Q: What does r²SCAN molecular dynamics give for one impact of a neutral 25 eV H atom on bare amorphous Al2O3 (incident along the normal, aimed at a point 0.1 Å from the highest Al atom, on a line that passes 0.10 Å from Al 0.5 Å below the top and 1.69 Å from O at the top, slab at 0 K, depths below the host's highest atom, negative above it) (remark: one trajectory, not a mean; a learned potential made the glass)?
A: The kinetic energy of the slab (at 5.7 fs) is 2.99 eV, the kinetic energy of the slab (at 6.7 fs) is 2.99 eV, the kinetic energy of the slab (at 7.6 fs) is 2.92 eV, the kinetic energy of the slab (at 8.6 fs) is 2.85 eV and the kinetic energy of the slab (at 48.8 fs) is 1.12 eV.

Q: What does a mean-field microkinetic model on RPBE//rev-vdW-DF2 (worse than guessing on published processes) give for thermal atomic layer deposition of molybdenum on Mo(321) from Mo(ethylbenzene)2 with H$_2$O as the co-reactant (doses: 10 Pa for 2 s then 100 Pa for 10 s, with 5 s purges, PhEt: ethylbenzene) (remark: this model missed its lab check; every site acts as a step edge in the model; the precursor already loosens a ligand as it lands; the model has no sink for the precursor's carbon, so any that stays limits growth; saturation is unsure, as dense layers rebuild the surface; unlimited, CVD-like growth from an endless supply of gas, with solid Mo2C favoured; the precursor alone deposits more if its residues can form a compound)?
A: The net Mo growth per cycle (300 °C) is 38 atoms/nm² and the net Mo growth per cycle (400 °C) is 83000 atoms/nm².

Q: What does rev-vdW-DF2 give for cyclo[C(CH$_3$)(SiH$_3$)CHCHCHCH] adsorbed on Si-terminated ZrSi$_2$(021) (axes c < a < b)?
A: The zero-point energy change on adsorption is -0.05 eV, the net Bader charge on the adsorbate is -1.54 e, the work function change on adsorption (one adsorbate per 0.92 nm²) is -0.66 eV and the highest harmonic wavenumber of the adsorbate is 3102 cm-1.

Task: estimate the r²SCAN ΔSCF result for an In atom (neighbours O at 2.08, 2.13, 2.21, 2.30 and 2.30 Å; H at 2.09 Å; nearest metal Zn at 3.16 Å; 2.07 Å from the defect) at an O vacancy holding two H (charge 0; as two H on metals; the missing O was bonded to 4 In; nearest metals In at 2.1 Å, In at 2.2 Å, In at 2.5 Å, In at 2.5 Å and Ga at 3.6 Å) in amorphous 3:1:2 indium-gallium-zinc oxide (remark: not checked against measurements; a learned potential made the glass).
Answer: core-level In 3d binding-energy shift (relative to its element's mean in the defect-free film) 0.42 eV

Task: estimate the HSE06 on r²SCAN geometries result for an O atom (neighbours Ga at 1.91 Å (which has 5 O), Ga at 1.98 Å (4 O), Ga at 1.99 Å (6 O), Zn at 2.31 Å (5 O); 2.92 Å from the defect) at an O vacancy holding one H (charge 0; as H on metal; the missing O was bonded to 2 Ga; nearest metals Ga at 1.7 Å, Ga at 2.1 Å, Ga at 2.7 Å, Zn at 2.8 Å and Zn at 3.1 Å) in amorphous 1:4:1 indium-gallium-zinc oxide (remark: not checked against measurements; a learned potential made the glass; it may ionize in a larger cell; this form is never the stable one in HSE06).
Answer: isotropic ¹⁷O hyperfine coupling -49.2 MHz, principal ¹⁷O hyperfine value (smallest in size) -38.8 MHz, principal ¹⁷O hyperfine value (middle in size) -38.9 MHz and principal ¹⁷O hyperfine value (largest in size) -69.8 MHz

Q: What does B3LYP-D4/C-PCM give for the first intermediate in the aqueous cleavage of the Si-N bond of Si(NHSiH3)2(NH2)-NHSiH3 (a cluster model of silicon nitride) by HF with HCl (3 further explicit waters, etchant at 1 mol/L, its parts already together, associative path; at this point: adduct)?
A: The Si-N distance (bond to the leaving group) is 1.731 Å, the Si-F distance (new bond) is 1.745 Å and the angle between the new bond and the bond to the leaving group is 90 degrees.

Q: What does rev-vdW-DF2 give for a 3-layer stack of MoSe2 in AbA BaB AbA stacking (sites lettered from the bottom, anions in capitals) (remark: not checked against measurements; sensitive to the choice of valence shells)?
A: The interlayer binding energy (per interface) is 22.97 meV/Å².

Task: estimate the DFT-HSE06 result for a C dangling bond bonded to three Si atoms near the interface between nitrided SiO$_2$ and the polar faces of 4H-SiC (0.9 Å into the 4H-SiC from interface 2, the C face, (000-1), of 4H-SiC against nitrided SiO2, total charge 0, reaction: C-H + H′2 → C-H′ + HH′) (remark: one path at one site in one model; this method missed its lab check).
Answer: energy of the initial state relative to the neutral passivated site alone and H2 in the gas 1.05 eV, energy of the transition state relative to the neutral passivated site alone and H2 in the gas 3.59 eV and energy of the final state relative to the neutral passivated site alone and H2 in the gas 1.05 eV

Q: What does RPBE//rev-vdW-DF2 give for Si2H6 adsorbed on Si-terminated CoSi2(111) precovered with 9.9 Cl per nm² (1.12 nm² cell) (remark: the same calculation in rev-vdW-DF2 missed its lab check on clean surfaces; the surface itself rearranges; the layer has a lower arrangement that the search missed; may include a further rebuilding of the surface)?
A: The adsorption energy (negative if bound) is 0.15 eV and the change in adsorption energy from the clean surface (positive if weaker) is -0.04 eV.

Q: What does HSE06 ΔSCF on r²SCAN+rVV10 geometries give for a surface As atom (bonded to 2 Ga and In, and to F of the adsorbate; 0.7 Å below the adsorbate-free surface's top heavy atom) beside reacted SF6 (split into F3S (with no bond to the surface), F (on In), F (on As) and F (on Ga)) on clean (110)-oriented In$_{0.5}$Ga$_{0.5}$As surface (coverage = 0.69/nm2) (remark: its lab check passed, but had no case like this; the alloy is an ordered stand-in; its calibration, in a metal, may not carry over; other products may be lower)?
A: The core-level As 3d5/2 binding energy (from the vacuum level of the adsorbate-free surface, calibrated to one measured line) is 46.96 eV.

Task: estimate the DFT-HSE06 result for an Al vacancy near the pseudomorphic Al$_{0.25}$Ga$_{0.75}$N/GaN(0001) interface (interface 2: N-polar GaN(000-1) in contact with Al$_{0.25}$Ga$_{0.75}$N, site 6.1 Å into Al$_{0.25}$Ga$_{0.75}$N with 4 N neighbours) (remark: one site in one model; a metastable level; the defect moves or rebonds away from this site; this method missed its lab check).
Answer: transition level above valence band of GaN (+3/+2) 0.92 eV, transition level below conduction band of GaN (+3/+2) 2.29 eV, transition level above valence band of Al0.25Ga0.75N (+3/+2) 1.19 eV and transition level below conduction band of Al0.25Ga0.75N (+3/+2) 2.53 eV

Task: estimate the RPBE result for a single Ti adatom on bare RuAl(110) (remark: the same calculation in r2SCAN+rVV10 missed its lab check on metal adatoms).
Answer: adsorption energy from the free atom (negative if bound) -5.366 eV

Q: What does DFT-r2SCAN give for an O atom (bonded to 4 Zn; 3.55 Å from the defect) at an O vacancy (charge 0; the missing O was bonded to 2 Ga and 1 Zn; nearest metals Ga at 1.6 Å, Ga at 1.8 Å, Zn at 2.5 Å, Zn at 3.0 Å and Zn at 3.4 Å) in a-GaZnO (Ga:Zn = 1:5) (remark: such values missed their lab check; a learned potential made the glass)?
A: The quadrupole coupling C_Q of ¹⁷O is -1.61 MHz and the field-gradient asymmetry η is 0.80.

Q: What does DD-RSH-CAM give for Ge replacing Zn in sphalerite (ZnS) (remark: a charge may not be stable)?
A: The lowest stable charge is -1 e.

Task: estimate the DFT-r2SCAN result for C on the Si site near the interface of SiO$_2$ on Si$_3$N$_4$ (site with 1 N and 3 O neighbors in amorphous SiO$_2$, 1.8 Å away from interface 2) (remark: one site in one model; one charge is only metastable; includes a wider rearrangement of the stack; its depth differs with its charge; the same calculation in HSE06 missed its lab check).
Answer: transition level above valence band of amorphous Si3N4 (0/-1) 5.08 eV

Task: estimate the DFT-r2SCAN result for an O atom (bonded to 2 In and 2 Zn; 3.17 Å from the defect) at interstitial H (charge +1; as a hydroxyl; nearest metals In at 2.6 Å, In at 2.6 Å, In at 2.8 Å, Zn at 2.9 Å and Zn at 3.1 Å) in a-InZnO (In:Zn = 1:1) (remark: not checked against measurements; a learned potential made the glass; without the cell's charged background, about 0.2 eV higher per unit of positive charge; with the core hole its sign may differ).
Answer: initial-state O 1s binding-energy shift (relative to its element's mean in the defect-free film) 0.51 eV and initial-state O 1s binding-energy shift (relative to the same atom without the defect) 0.23 eV

Q: What does harmonic transition-state theory on rev-vdW-DF2 give for the reaction Al(CH3)3* → Al(CH3)2* + CH3* on Al-terminated γ-TiAl(110) precovered with 6.6 I per nm² (1.37 nm² cell) (remark: this method missed its lab check on clean surfaces' barriers; the saddle has no imaginary mode on a rigid slab; the surface itself rearranges; the layer rearranges into a higher form than its reference, and a lower one may exist; may include a further rebuilding of the surface; getting through the layer probably has a higher barrier; may be too fast, as any rise to the separated fragments isn't counted)?
A: The log10 of the reaction probability per collision from the gas (300 °C, if the layer doesn't block it) is -18.5.

Q: What does CCSD(T)//ωB97X-D3(BJ) give for the protonolysis reaction In(CH$_3$)$_3$ + CH$_3$C(O)OH → In(CH$_3$C(O)O)(CH$_3$)$_2$ + CH$_4$ in the gas phase?
A: The reaction enthalpy at 298 K is -167.2 kJ/mol.

Task: estimate the DFT-r2SCAN result for Al in place of Hf at the (110) twin boundary in m-HfO$_2$ (most stable site, charge -1, one solute atom per 1.15 nm²) (remark: no finite-size charge correction).
Answer: shortest Al-O distance from the solute 1.84 Å, Bader charge of the Al solute 2.59 e and Voronoi volume of the Al solute 8.5 Å³

Task: estimate the LDA on PBEsol geometries result for Ni$_{36}$Al$_{24}$O$_{40}$ in the amorphous state (melt-quenched, collinear ferromagnetic initialisation) (remark: its elements have begun to separate, so it may depend on the cell's size; one sample has a void; a learned potential made the glass).
Answer: density of states at the Fermi level 0.65 states/(eV atom)

Task: estimate the DFT-HSE06 result for oxygen interstitial near the heterointerface of an amorphous Al$_2$O$_3$ film on amorphous In$_3$GaZn$_2$O$_8$ (site 2.2 Å deep on the a-Al$_2$O$_3$ side of interface 1, coordination 1 Al + 1 In + 1 O for q = +2, 2 Al + 1 In for q = -2) (remark: one site in one model; shallow levels aren't counted; the defect moves or rebonds away from this site; its depth differs with its charge).
Answer: stable charge with the Fermi level at the VBM of amorphous In3GaZn2O8 1 e and stable charge with the Fermi level at the CBM of amorphous In3GaZn2O8 -2 e

Q: What does PBEsol on HSE06 geometries give for an O vacancy (charge 0; 5.6 Å into the amorphous Hf0.5Zr0.5O2 from the interface; nearest its centre are Zr at 2.0 Å, Zr at 2.1 Å and O at 2.3 Å) in a stack of bilayer of a-Hf$_{0.5}$Zr$_{0.5}$O$_2$ on top of a-SiO$_2$ (remark: atoms' shifts narrowly missed their lab check; one small model of the interface; includes a wider rearrangement of the stack)?
A: The initial-state O 1s binding-energy shift caused by the defect (one atom 3.5 Å from the defect's centre, the higher in value of 2 sorts there) is 0.11 eV, the initial-state O 1s binding-energy shift caused by the defect (one atom 3.7 Å from the defect's centre) is 0.10 eV, the initial-state Hf 4f binding-energy shift caused by the defect (one atom 3.9 Å from the defect's centre) is 0.14 eV and the initial-state O 1s binding-energy shift caused by the defect (one atom 3.9 Å from the defect's centre) is 0.16 eV.

Task: estimate the DFT-r2SCAN result for an In atom (bonded to 5 O; 3.48 Å from the defect) at an O vacancy with one H 4.0 Å away (charge -1; as H on metal; the missing O was bonded to 4 In; the metals nearest to the vacant site are In at 1.7 Å, In at 1.9 Å, In at 2.0 Å, Zn at 3.7 Å and Ga at 3.8 Å) in amorphous 4:1:1 indium-gallium-zinc oxide (remark: such values missed their lab check, which had only other elements; a learned potential made the glass; metals trap two of the electrons, and in HSE06 such forms are almost never as stable as charge +1).
Answer: quadrupole coupling C_Q of ¹¹⁵In 284 MHz and field-gradient asymmetry η 0.41

Task: estimate the PBEsol on r²SCAN geometries result for Mo replacing Si in Ni$_2$Si (Pnma, no. 62) (chemical-potential range limited by precipitation of the pure elements or by vacancies forming spontaneously, without other compounds as competing phases) (remark: not checked against measurements).
Answer: solution energy (Ni-rich, Mo from bulk Mo) 1.10 eV and solution energy (Si-rich, Mo from bulk Mo) 2.98 eV

Q: What does harmonic transition-state theory on RPBE//rev-vdW-DF2 give for the reaction HI* → H* + I* on Ir(111) precovered with 1.9 (MeCp) per nm² (1.61 nm² cell) (remark: any barrier to entering the layer is left out; the saddle is mainly another motion than the bond's breaking)?
A: The log10 of the reaction probability per collision from the gas (300 °C, if the layer doesn't block it) is -7.0.

Task: estimate the LAK on r²SCAN geometries result for an O atom (bonded to 3 In and 1 Ga at 1.88 to 2.33 Å) in a-InGaO (In:Ga = 3:1) (defect-free, melt-quenched sample 5) (remark: such values missed their lab check; a learned potential made the glass).
Answer: quadrupole coupling C_Q of ¹⁷O -2.28 MHz

Task: estimate the r²SCAN molecular dynamics result for the recoil ejection of Cu from the surface of Cu(100), with half a layer of Cl in fourfold hollows (c(2×2)) (kick along the outward normal to Cu, 8 Cu-Cu and 2 Cu-Cl bonds to the surface, 1.66 Å below the highest atom, 1.01 nm² cell at 0 K) (remark: this method missed its lab check on differences between elements' cohesive energies; it passes close to another atom).
Answer: threshold recoil energy (at which the Cu leaves as CuCl2) 6.55 eV

Task: estimate the RPBE on rescaled r²SCAN geometries result for a freestanding (110) thin film (t = 0.21 nm) of OsSi (Pm-3m, no. 221) (1 monolayer, 300 K, transport along [001]) (remark: not checked against measurements).
Answer: ballistic conductance per width (Fermi level shifted by -0.2 eV) 4.12 G₀/nm, ballistic conductance per width (Fermi level shifted by -0.1 eV) 4.21 G₀/nm, ballistic conductance per width (Fermi level shifted by +0.1 eV) 4.41 G₀/nm and ballistic conductance per width (Fermi level shifted by +0.2 eV) 4.40 G₀/nm

Q: What does r²SCAN on r²SCAN+rVV10 geometries give for a C atom (bonded to 3 H and N; one of 4 alike) of intact adsorbed SiMe2(NMe2)2 on bare (111)-oriented aluminum surface (coverage = 0.91/nm2)?
A: The Bader charge of C (ground state) is 0.24 e.

Task: estimate the rev-vdW-DF2 result for TaBr5 adsorbed on Si-terminated TaSi2(10-12) precovered with 11.8 Si per nm² (1.53 nm² cell).
Answer: shortest bond from adsorbate Ta to surface Si 2.60 Å, shortest bond from adsorbate Br to surface Si 2.41 Å and longest Ta-Br bond length within the adsorbate 2.82 Å

Q: What does LAK on r²SCAN geometries give for ZnO (P63mc) with Hf on 6.25% of the Zn sites (2.6×10²¹ cm⁻³) (periodic array of neutral dopants, at the undoped r2SCAN lattice, site symmetry 3m, no spin-orbit coupling) (remark: the same calculation in HSE06 missed its lab check; another form is close in energy, and other methods may prefer it)?
A: The optical effective mass of the electrons is 0.767 m_e and the unscreened plasma energy is 3.08 eV.

Q: What does DFT-r2SCAN give for the Σ3 (111)[1-10] symmetric tilt CSL boundary in CsCl-type IrAl with Ir substituted by Mo (areal solute density 1/0.62 nm⁻²) (remark: not checked against measurements)?
A: The segregation energy from a substitutional site in bulk IrAl (negative if bound) (most stable site) is 0.85 eV.